Calculated properties

Compound & Functional & Shortest bond from adsorbate B to surface Ir [Å] & Shortest bond from adsorbate C to surface Ir [Å] & Shortest bond from adsorbate O to surface Ir [Å] & B-H bond length within the adsorbate [Å] & B-O bond length within the adsorbate [Å] & Longest O-C bond length within the adsorbate [Å] \\
\hline
BHOC(CF3)(CHC(CF3)(O)) adsorbed on Ir(100) & rev-vdW-DF2 & 2.07 & 2.12 & 2.02 & 1.20 & 1.36 & 1.41 \\